DFT results

At the r2SCAN+rVV10 with HSE06 band edges level, R-3m NaYS2(0001) on P63/mmc MoTe2(0001) shows a valence-band offset (NaYS$_{2}$ minus MoTe$_{2}$) of 0.345 eV and a conduction-band offset (NaYS$_{2}$ minus MoTe$_{2}$) of 2.32 eV.